compound	symmetry	case	functional	cleavage energy [J/m^2]
Hf3S4Se2	P31m	sheet, 3 layers	r2SCAN+D3(BJ)	0.35
TlOCl	Pmmn	2D slab, 3 layers	r2SCAN+rVV10	0.23
TiSn3S2Se6	Cm	sheet, 2 layers	HSE06+D3	0.23
NpSe3	P2_1/m	2D slab, 1 layer	r2SCAN+D3(BJ)	0.35
HfZrSSe3	Cm	2D slab, 2 layers	PET-OMat-S+D3(BJ) (machine-learned potential)	0.44
SnReS4	Pmma	2D slab, 2 layers	rev-vdW-DF2	0.88
ScSiTe3	P-31m	sheet, 1 layer	HSE06+D3	0.20
LaAt3	Cmcm	sheet, 1 layer	rVV10	0.32
H3CdSI3	P1	2D slab, 4 layers	HSE06+D3	0.14
HfTiS4	C2/m	2D slab, 4 layers	HSE06+D3	0.28
Ga4Se3S	Pmc2_1	2D slab, 1 layer	rVV10	0.31
TaWS2Se2	Cm	2D slab, 3 layers	rVV10	0.55
ScOCl	Pmmn	2D slab, 2 layers	SevenNet-l3i5+D3(BJ) (machine-learned potential)	0.22
InSb3S2Te4	P1	2D slab, 2 layers	r2SCAN+D3(BJ)	0.29
beta-TeI	-	2D slab, 1 layer	PET-MAD-S 1.6+D3(BJ) (machine-learned potential)	0.24
TaTe4I	P-1	2D slab, 2 layers	PET-OMat-S+D3(BJ) (machine-learned potential)	0.39